Calculated properties

formula; symmetry; case; theory; result
ordered Cd0.75Hg0.25SbAs0.5P0.5; #8; -; MACE-MPA-0 (machine-learned potential); "Hill-averaged shear modulus GH 6.32 GPa; Young's modulus (Voigt–Reuss–Hill average) 17.17 GPa; max. Γ phonon freq. (computed cell) 226.6 cm⁻¹; ΔH_mix relative to Cd3HgSb4As4 (R3m) and Cd3HgSb4P4 (R3m) -0.480 meV per atom; Hill-averaged Poisson ratio 0.360; longitudinal sound speed in the polycrystalline material 2.123 km s⁻¹"
ordered In0.5GaAl0.5O3; #148; under biaxial strain of +0.75% in the (0001) plane; r2SCAN meta-GGA; "strain energy per atom 1.868 meV per atom; half-trace of the in-plane stress tensor (compression negative) 3.773 GPa"